According to r2SCAN meta-GGA, Hg2VO3(AsO4) (Cm) has an As 4p orbital occupancy per atom of 1.1, an As 4p-band center vs. VBM (occupied states) of -5.24 eV, an O 2p orbital occupancy per atom of 5.0 and an O 2p-band center vs. VBM (occupied states) of -2.88 eV.
According to r2SCAN+rVV10, Li2Sn(OH)6·2H2O (P21/c) has a Sn 5s orbital occupancy per atom of 0.7, a Sn 5s-band center vs. VBM (occupied states) of -6.20 eV, a Sn 5p orbital occupancy per atom of 1.0, a Sn 5p-band center vs. VBM (occupied states) of -3.57 eV, an O 2p orbital occupancy per atom of 5.1 and an O 2p-band center vs. VBM (occupied states) of -2.23 eV.
According to r2SCAN+rVV10, C24H14O (P21, #4) has a C 2p orbital occupancy per atom of 2.8, a C 2p-band center vs. VBM (occupied states) of -5.07 eV, a H 1s orbital occupancy per atom of 0.7, a H 1s-band center vs. VBM (occupied states) of -6.33 eV, an O 2p orbital occupancy per atom of 4.6 and an O 2p-band center vs. VBM (occupied states) of -5.76 eV.
At the r2SCAN meta-GGA level, Zr3PtCu2Al3 (P-62m, #189) shows a Zr 4d orbital occupancy per atom of 3.1, a barycentre of the filled part of the Zr 4d band referenced to the Fermi energy of -1.96 eV, a Pt 5d orbital occupancy per atom of 8.9, a barycentre of the filled part of the Pt 5d band referenced to the Fermi energy of -4.48 eV, a Cu 3d orbital occupancy per atom of 9.6 and a barycentre of the filled part of the Cu 3d band referenced to the Fermi energy of -3.50 eV.
At the r2SCAN meta-GGA level, Rb2KPaF8 (I-4m2, #119) shows a Rb 4p orbital occupancy per atom of 6.0, a Rb 4p-band center vs. VBM (occupied states) of -6.39 eV, a K 3p orbital occupancy per atom of 6.0, a K 3p-band center vs. VBM (occupied states) of -9.26 eV, a Pa 6d orbital occupancy per atom of 1.3 and a Pa 6d-band center vs. VBM (occupied states) of -2.37 eV.
According to r2SCAN meta-GGA, Na4Sn4(C2O4)3F6 (P-1, #2) has a Sn 5s orbital occupancy per atom of 1.7, a Sn 5s-band center vs. VBM (occupied states) of -3.75 eV, a Sn 5p orbital occupancy per atom of 1.1, a Sn 5p-band center vs. VBM (occupied states) of -3.76 eV, a C 2p orbital occupancy per atom of 1.9 and a C 2p-band center vs. VBM (occupied states) of -7.45 eV.
According to r2SCAN+rVV10, Cs5I4F (I4) has a Cs 5p orbital occupancy per atom of 6.0, a Cs 5p-band center vs. VBM (occupied states) of -7.02 eV, an I 5p orbital occupancy per atom of 5.7, an I 5p-band center vs. VBM (occupied states) of -0.44 eV, a F 2p orbital occupancy per atom of 5.9 and a F 2p-band center vs. VBM (occupied states) of -1.69 eV.
At the r2SCAN meta-GGA level, Hf3Fe2Zn (P4/mmm) shows a Hf 5d orbital occupancy per atom of 3.3, a barycentre of the filled part of the Hf 5d band referenced to the Fermi energy of -2.21 eV, a Fe 3d orbital occupancy per atom of 6.9, a barycentre of the filled part of the Fe 3d band referenced to the Fermi energy of -1.69 eV, a Zn 3d orbital occupancy per atom of 9.9 and a barycentre of the filled part of the Zn 3d band referenced to the Fermi energy of -7.37 eV.
According to r2SCAN+U, CsBa2NpI8 (P2/m) has a Cs 5p orbital occupancy per atom of 6.0, a Cs 5p-band center vs. VBM (occupied states) of -7.39 eV, a Ba 5p orbital occupancy per atom of 6.0, a Ba 5p-band center vs. VBM (occupied states) of -12.76 eV, a Np 6d orbital occupancy per atom of 1.8 and a Np 5f orbital occupancy per atom of 4.2.
According to r2SCAN meta-GGA, MoNi2Si2 (P4/mbm, #127) has a Mo 4d orbital occupancy per atom of 5.5, a barycentre of the filled part of the Mo 4d band referenced to the Fermi energy of -2.83 eV, a Ni 3d orbital occupancy per atom of 8.9, a barycentre of the filled part of the Ni 3d band referenced to the Fermi energy of -2.88 eV, a Si 3p orbital occupancy per atom of 2.9 and a barycentre of the filled part of the Si 3p band referenced to the Fermi energy of -5.26 eV.
At the r2SCAN meta-GGA level, Ti6Ga2C (Fm-3m, #225) shows a C 2p orbital occupancy per atom of 3.4 and a barycentre of the filled part of the C 2p band referenced to the Fermi energy of -3.92 eV.
At the r2SCAN meta-GGA level, BaB2TeO6 (R-3) shows a Ba 5p orbital occupancy per atom of 5.9, a Ba 5p-band center vs. VBM (occupied states) of -11.52 eV, a B 2p orbital occupancy per atom of 1.0, a B 2p-band center vs. VBM (occupied states) of -5.39 eV, a Te 5s orbital occupancy per atom of 1.8 and a Te 5s-band center vs. VBM (occupied states) of -8.81 eV.
According to r2SCAN meta-GGA, YNi2In3 (P6/mmm, #191) has an Y 4d orbital occupancy per atom of 2.0, a barycentre of the filled part of the Y 4d band referenced to the Fermi energy of -1.88 eV, a Ni 3d orbital occupancy per atom of 9.0, a barycentre of the filled part of the Ni 3d band referenced to the Fermi energy of -1.59 eV, an In 5s orbital occupancy per atom of 1.0 and a barycentre of the filled part of the In 5s band referenced to the Fermi energy of -6.40 eV.
According to r2SCAN+U, NaNpSn2I8 (P2/m, #10) has a Np 6d orbital occupancy per atom of 1.8, a Np 5f orbital occupancy per atom of 4.2, a Np 5f-band center vs. VBM (occupied states) of -0.89 eV, a Sn 5s orbital occupancy per atom of 2.0, a Sn 5s-band center vs. VBM (occupied states) of -5.56 eV and a Sn 5p orbital occupancy per atom of 1.6.
At the r2SCAN meta-GGA level, LaWGe3 (P63/mmc, #194) shows a La 5d orbital occupancy per atom of 2.1, a barycentre of the filled part of the La 5d band referenced to the Fermi energy of -3.88 eV, a La 4f orbital occupancy per atom of 0.3, a barycentre of the filled part of the La 4f band referenced to the Fermi energy of -1.65 eV, a W 5d orbital occupancy per atom of 5.2 and a barycentre of the filled part of the W 5d band referenced to the Fermi energy of -2.95 eV.
According to r2SCAN meta-GGA, Sr2BeGe2O7 (P-421m, #113) has a Ge 4s orbital occupancy per atom of 0.6, a Ge 4s-band center vs. VBM (occupied states) of -6.54 eV, a Ge 4p orbital occupancy per atom of 1.0, a Ge 4p-band center vs. VBM (occupied states) of -3.54 eV, an O 2p orbital occupancy per atom of 5.1 and an O 2p-band center vs. VBM (occupied states) of -1.86 eV.